According to HSE06 on r2SCAN geometries, a Zn atom (bonded to 4 O; 3.52 Å from the defect) at interstitial H (charge -1; as H on metal; nearest metals Zn at 1.6 Å, In at 1.9 Å, Zn at 2.9 Å, In at 3.1 Å and Ga at 3.2 Å) in a-InGaZnO4 cooled at a rate of 270 × 10¹² K/s (remark: such values missed their lab check; a learned potential made the glass; usually not the lowest form at this charge) has a quadrupole coupling C_Q of ⁶⁷Zn of 12.7 MHz.